Simulation summary

At the DFT-PBEsol level, Cu on the Au site (CuAu) in tetragonal AuPt6W in #123 (1 in 4) shows a substitution energy E_sub of -0.4 eV.
According to DFT-PBEsol, Br on the Te site (BrTe) in tetragonal ordered CsNa0.5Li0.5Te in #115 (1 in 8) has a substitution energy E_sub of 0.3 eV.
According to DFT-HSE06, Ge on the Al site (GeAl) (11-fold site) in delta-Al3Pd2 in #164 (1 in 27) has a substitution energy E_sub of 0.9 eV.
At the DFT-PBEsol level, Hf substituting for Sc in ScRhGe in Pnma (1 in 8) shows a substitution energy E_sub of 0.3 eV.